amorphous SiO2 with 4.1 OH/nm², reaction O-H* + Ru(C6H6)(chd) → O-Ru(C6H6)(chd·H)* (Ru(C6H6)(chd) = (benzene)(1,3-cyclohexadiene)ruthenium), 1.45 nm² slab cell, gas phase at 10 Pa; transition-state theory on HSE06-D3(BJ)//r²SCAN+rVV10 (remark: r2SCAN+rVV10 missed its lab check on sticking probabilities; a lower path may exist; one patch of a glass that a learned potential made; the slab has a lower form); Ea(from adsorbed state, 250 °C) in the Arrhenius rate law 0.74 eV; log10(k/s⁻¹) from the adsorbed state at 250 °C 5.4; lg(k_rev/s⁻¹), T = 250 °C 5.2; log10 of the one-way (forward) rate per site in s⁻¹ at 250 °C, with no reverse reaction 1.8
bare Ru(0001) slab, reaction MoCl5 → MoCl4* + Cl* at a full inhibitor layer of trimethoxy(propyl)silane (bound by Si(nPr)(OMe)3 → SiC6H15O3* + ½ H2; 1.9 per nm²), 1.57 nm² slab cell, gas phase at 10 Pa; transition-state theory on rev-vdW-DF2//r²SCAN+rVV10 (remark: not checked against measurements; an unconfirmed saddle; its electronic state is in doubt; the inhibitors move aside, over an unknown barrier; with estimated vibrations); Ea(from adsorbed state, 400 °C) in the Arrhenius rate law 0.17 eV; log10(k/s⁻¹) from the adsorbed state at 400 °C 11.9; log10 of the one-way (forward) rate per site in s⁻¹ at 400 °C, with no reverse reaction 4.1
a-Si3N4 slab terminated by NH2 (4.3 nm⁻²) and NH (4.3 nm⁻²), reaction Ru(dmbd)(CO)3 → Ru(dmbd)(CO)2* + CO (Ru(dmbd)(CO)3 = tricarbonyl(2,3-dimethylbutadiene)ruthenium) at a full inhibitor layer of acetic acid (bound by AcOH + NH2* → C2H3O2* + NH3; 4.3 per nm²), less one molecule per cell,, 1.16 nm² slab cell, gas phase at 10 Pa; transition-state theory on optB88-vdW//r²SCAN+rVV10 (remark: not checked against measurements; an unconfirmed saddle; its edge-sharing tetrahedra may be unusually reactive; one patch of a glass that a learned potential made; the slab has a lower form; with estimated vibrations); Ea(from adsorbed state, 250 °C) in the Arrhenius rate law 1.89 eV; log10(k/s⁻¹) from the adsorbed state at 250 °C -4.1; lg(k_rev/s⁻¹), T = 250 °C 6.0; log10 of the reactive sticking coefficient at 250 °C -14.4